Computed values

InGaS2Se [Cmc21] was studied in r²SCAN+D3(BJ), where its atomic volume equals 23 Å³/atom.

Within SevenNet-l3i5 (machine-learned potential), Al substituting for Ge in a sheet of SnGeTe3 (1 in 6) is found to have a ΔE_sub of -0.6 eV.

monoclinic AlCuTi₂ [P2₁/m, No. 11] was studied in EAM (force field) (remark: doubtful: it relaxed to a cell whose proportions differ from the given one's by over 8%), where its atomic volume equals 16 Å³/atom.

C_N× (site 3 of 3) in monoclinic CHf₆N₅ [P2/m, No. 10] (periodic cell with 24 atoms) was studied in HSE, where its DOS within ~0.4 eV of E_F equals 0.189 states/eV per atom.

Within r²SCAN+rVV10, monoclinic GeSb₂SeTe₃ [Pm, No. 6] is found to have a lattice parameter along the a axis of 7.222 angstrom, a lattice parameter b of 4.189 angstrom and a c-axis length of 14.06 angstrom.

Within PET-MAD-S 1.6 (machine-learned potential), a tetragonal CaGe₂PdPt(100) slab [P4/nmm, No. 129] (d_slab = 4.3 Å) is found to have a specific surface energy of 0.9 J m⁻².

Within r²SCAN+D3(BJ), the (11-20) surface of FrRuF6 [R-3m] (8.1 Å film) is found to have a magnetic moment per atom of 0.4 μ_B/atom.

W_Ti× (site 2 of 2) in trigonal N₅TaTi₂W₂ [P3m1, No. 156] (periodic cell with 40 atoms) was studied in HSE, where its DOS within ~0.4 eV of E_F equals 0.269 states/eV per atom.

An ultrathin sheet of monoclinic HfS₆TaZr [Cm, No. 8] (thickness 1 layer) was studied in rev-vdW-DF2, where its calculated band gap E_g equals 0.0 eV.

Within GGA-PBEsol, orthorhombic Br₂Cl₂Cs₂I₂Sn [Fmmm, No. 69] is found to have an atomic volume of 37 Å³/atom.

Within BEEF-vdW, an ultrathin sheet of monoclinic Mo₂Se₅TeV [Cm, No. 8] (2-layer-thick film) is found to have a DOS within ~0.2 eV of E_F of 0.258 states/eV per atom, a near-E_F spin polarization of -17.96 % and a maximum site-projected spin moment of 0.673 Bohr magnetons.

tetragonal Fe₁₅GaGe₄ [P4/mmm, No. 123] was studied in SevenNet-l3i5 (machine-learned potential), where its B_0 equals 169 GPa.

Ta3CuAu2Zn6 [Cmmm] was studied in r²SCAN, where its mean nearest-neighbour (NN) distance of gold for a coordination number of 12 equals 2.757 angstrom.

an orthorhombic Mn₂O₈WZr(010) slab [Cmmm, No. 65] (d_slab = 3.5 Å) was studied in r²SCAN+rVV10 (remark: not the ground state), where its IP equals 7.4 eV.

a cubic AgAlCaY(110) slab [F4̄3m, No. 216] (d_slab = 7.7 Å) was studied in GGA-PBEsol, where its specific surface energy equals 1.0 J m⁻².

The (11-20) surface of Y3AsS2 [P-3m1] (7.9 Å film) was studied in LDA, where its work function φ equals 3.4 eV.

Within GGA-PBEsol, orthorhombic Ag₃Cu₃Sc₄ [Amm2, No. 38] is found to have a DOS within ~0.4 eV of E_F of 0.670 states/eV per atom, a modulus of rigidity (Hill average) of 34.15 GPa, a Young's modulus (Voigt–Reuss–Hill average) of 92.19 GPa, a Γ-point frequency of the computational cell's topmost phonon branch of 244.5 cm^-1, a formation energy referenced to the I4/mmm phases of Sc₂Ag₃ and Sc₂Cu₃ of 26.75 meV per atom and a ν_H of 0.350.

Within PET-OMat-S (machine-learned potential), Nb_Ta in tetragonal Mo₂TaTi [P4/mmm, No. 123] (1 in every 8 substituted) is found to have a ΔE_sub of 0.2 eV.

Within HSE, Ag substituting for Al (site 1 of 3) in TiAl2 [Cmmm] (1 in 24) is found to have a ΔE_sub of 0.7 eV.

Ag substituting for Ta in Ta2O5 [Cmmm] (1 in 8) was studied in r²SCAN, where its lattice parameter along the a axis equals 3.888 angstrom, its lattice parameter b equals 12.96 angstrom, its c-axis length equals 3.857 angstrom, its average distance from the dopant site to its 6 nearest neighbors equals 2.024 angstrom and its relative change in mean atomic volume equals 0.702 %.

Within r²SCAN, a tetragonal Al₃Rh₂Ti(110) slab [P4/mmm, No. 123] (d_slab = 8.3 Å) is found to have an avg. NN distance r_NN of 2.553 angstrom, a slab thickness between the outermost nuclei of 6.449 angstrom and a minimum distance between any two atoms of 2.475 angstrom.

Within r²SCAN+D3(BJ), the (101) surface of TaNb9 [P4/mmm] (12.8 Å film) is found to have a DOS within ~0.2 eV of E_F of 1.075 states/eV per atom.

Ag_Pd in tetragonal Ca₂H₄Pd [I4/mmm, No. 139] (1 in every 5 substituted) was studied in WC, where its calculated largest energy gap near the Fermi level equals 0.532 eV and its calculated energy gap between occupied and unoccupied states equals 0.000 eV.

tetragonal Ca₂Ga₃Pd₄Sn [P4̄m2, No. 115] was studied in GAM, where its DOS within ~0.4 eV of E_F equals 0.488 states/eV per atom.

An ultrathin sheet of monoclinic S₃Se₃TiZr₂ [Cm, No. 8] (2-layer-thick film) was studied in LDA, where its IP equals 5.8 eV.

The (11-20) surface of MoRu4Co [P-6m2] (6.7 Å film) was studied in r²SCAN, where its specific surface energy equals 3.0 J m⁻².

A neutral Sb vacancy in YPd2Sb [P63/mmc] (32-atom cell, from the pure elements) was studied in GGA-PBEsol, where its ΔE_f equals 2.8 eV.

Within PBEsol+DMFT, W substituting for Mn in τ-MnAl [P4/mmm] (1 in 16) is found to have a largest long-lived d-shell local moment in the paramagnetic state of 2.803 Bohr magnetons and a largest instantaneous d-shell moment m_inst of 3.121 Bohr magnetons.

Within HSE, the (010) surface of AgAlS2 [Pna21] (3.9 Å film) is found to have an avg. NN distance r_NN of 2.241 angstrom, a slab thickness between the outermost nuclei of 3.160 angstrom and a minimum distance between any two atoms of 2.154 angstrom.

Within r²SCAN-L, the (100) surface of Ni5Al3 [Pbam] (9.9 Å film) is found to have a calculated band gap E_g of 0.0 eV.

Within GGA-PBEsol, monoclinic ordered ZnSiP₀.₅As₁.₅ [C2, No. 5] is found to have an atomic volume of 21 Å³/atom.

Within r²SCAN+rVV10, a trigonal AsCaMg₂Sb(112̄0) slab [P3m1, No. 156] (d_slab = 9.0 Å) is found to have a calculated band gap E_g of 1.6 eV.